Q: What does r2SCAN+D3(BJ) give for the (110) surface of MgYAuCu in F-43m (7.1 Å film)?
A: The E_vac − E_F is 3.33 eV.

Task: estimate the HSE06 hybrid DFT result for AlP3 in R-3m, no. 166 (remark: doubtful: it includes the strain energy of another functional's geometry).
Answer: formation enthalpy -0.25 eV atom⁻¹

Q: What does vdW-DF3-opt2 give for the (100) GaAl2PAs2 surface in Immm, no. 71 (7.2 Å thick film)?
A: The E_vac − E_F is 5.13 eV.

Q: What does DFT (PBEsol) give for the (001) Sc3MnC3 surface in Cmcm, no. 63 (4.7 Å thick film)?
A: The DOS within ~0.2 eV of E_F is 0.736 states/eV per atom.

Q: What does r2SCAN meta-GGA give for a neutral C self-interstitial in Ge7Si5C2 in R3m, no. 160 (42-atom simulation cell)?
A: The maximum atomic displacement in the host lattice is 0.642 angstrom.

Q: What does HSE06 hybrid DFT give for a slab cut parallel to the (100) plane of BaAg2Ge2 (thickness ≈ 9 Å, Au substituted for the outermost Ag) (remark: doubtful)?
A: The DOS within ~0.2 eV of E_F is 0.409 states/eV per atom.

Q: What does DFT (PBEsol) give for Ta replacing Fe (next to 8 Fe) in Fe3Al in Fm-3m, no. 225 (1 in every 24 substituted)?
A: The substitutional energy is -0.53 eV.

Task: estimate the r2SCAN meta-GGA result for a neutral vanadium self-interstitial in VRuCoSi3 in R3m, no. 160 (24-atom simulation cell).
Answer: DOS within ~0.4 eV of E_F 0.451 states/eV per atom